Calculated properties

self-trapped-hole peroxide state (q = +2) in a-In-Ga-Zn-O with In:Ga:Zn = 2:1:3, on atoms within a few Å of an O site at the top of the valence band, originally bonded to Zn at 1.88 Å, Zn at 1.91 Å, Zn at 1.93 Å, Zn at 1.99 Å, Fermi level at the conduction band minimum, against the perfect film by HSE06 (relaxed in HSE06) (remark: a learned potential made the glass; not checked against measurements, and a related check on crystals missed; one site in one model) => formation energy of the defect in the +2 charge state 2.68 eV
adsorbed CHCO on Ir(211) by optB88-vdW//rev-vdW-DF2 (remark: the same calculation in rev-vdW-DF2 missed its lab check) => ΔE_f (vs. CH4(g), H2O(g), H2(g)) 1.96 eV
interstitial fluorine in amorphous InGaZnO4 quenched at 3 K/ps, site where it relaxes to a fluoride ion in the -1 charge state, d(F–In) = 2.15, 2.24, 2.29 Å, E_F = E_C, μ_F = ½E(F2) by HISS (remark: a learned potential made the glass; not checked against measurements; one site in one model) => formation energy of the defect in the -1 charge state -3.71 eV
Cl_O in amorphous In-Ga-Zn-O (In:Ga:Zn = 2:1:2), oxygen position formerly bound to zinc (2.01 Å) and indium (2.08, 2.19, 2.24 Å), electron chemical potential at the CBM, atomic references ½Cl2 and ½O2 by DD-PBE0 (remark: a learned potential made the glass; not checked against measurements; one site in one model; the ion has left its site, so it's more like an interstitial near a neutral vacancy) => formation energy of the defect in the -1 charge state 2.73 eV
CH2CCHC(ads) on CoSi2(110) with Co/Si termination by RPBE//rev-vdW-DF2 (remark: the same calculation in rev-vdW-DF2 missed its lab check) => ΔE_form (ref. CH4(g) and H2(g)) 6.01 eV
Cl at an interstitial site in amorphous In-Zn oxide (In:Zn = 1:1 at. ratio), at a site where it rests at charge -1 as a chloride ion, with Cl bonded to In at 2.51 Å, Zn at 2.57 Å, Zn at 2.69 Å, Zn at 2.75 Å, Fermi level at the conduction band minimum, against ½Cl2 by HISS (remark: a learned potential made the glass; not checked against measurements; one site in one model) => formation energy of the defect in the -1 charge state -0.40 eV
F_O in amorphous In-Ga-Zn-O (In:Ga:Zn = 1:1:2), O site, pre-defect bonds 1.97/2.07 Å to Zn and 2.13/2.29 Å to In, E_F = E_C, vs. ½F2 and ½O2 by r2SCAN meta-GGA (remark: a learned potential made the glass; not checked against measurements; one site in one model; in a larger cell the conduction band may take its electrons; the ion has left its site, so it's more like an interstitial near a neutral vacancy; includes a lasting rearrangement of the glass) => formation energy of the defect in the -1 charge state 0.98 eV
ring-C6 adsorbed on Si-terminated NbSi2(10-12), ring-C6: a ring of bare carbon atoms by optB88-vdW//rev-vdW-DF2 (remark: the same calculation in rev-vdW-DF2 missed its lab check; the surface itself rearranges) => ΔE_form (ref. CH4(g) and H2(g)) 9.74 eV